Simulation summary

At the ωB97M-V//r2SCAN+rVV10 level, the reaction PH3(g) + H* → PH2* + H2(g) (exchange with a surface group; the two bonds swap partners) at a surface Si atom that is rebonded to a step on hydrogen-passivated silicon (001) 2×1 surface having SB steps with rebonded edge atoms (surface supercell of 4.73 nm²) (remark: not checked against measurements) shows an adsorption energy before reaction (negative if bound) of -0.33 eV, a reaction energy from separated reactants to separated products of -0.19 eV, an energy of the adsorbed products relative to the separated reactants, before desorption of -0.27 eV and a desorption energy of the volatile product of 0.08 eV.
At the rev-vdW-DF2//r2SCAN+rVV10 level, the etch step (*O)SiF3 + HF(g) → *OH + SiF4(g) (HF breaking the last Si-O back bond; once the site has reacted with 2 HF) on amorphous SiO2 with an OH coverage of 4.1 nm⁻² (four-coordinate silicon site, initial bond distances 1.56, 1.57 and 1.57 Å to fluorine and 1.60 Å to oxygen, 1.45 nm² cell) (remark: not checked against measurements; one patch of a glass that a learned potential made; one site of one small amorphous model; the surface is metastable, as it has a lower form) shows an adsorption energy before reaction (negative if bound) of -0.50 eV, a reaction energy from the separated reactants to the separated products of -0.07 eV, a reaction energy ΔE = E(separated products) − E(separated reactants), best site found of -0.26 eV and a ΔE from separated reactants to adsorbed products, prior to desorption of -0.38 eV.